DFT results

A C atom (in C2H2F3O2; bonded to H, 2 O and C) of reacted CF3COOH (turned into C2H2F3O2 (with H from the slab, on Ru)) on Ru(0001) with one fcc-bound H atom per top-layer Ru atom (θ = 0.99 nm⁻²) was studied in RPBE ΔSCF on r²SCAN+rVV10 geometries (remark: its lab check passed, but had no case like this; other products may be lower), where its core-level C 1s binding energy (from the Fermi level, calibrated to one measured line) equals 287.88 eV.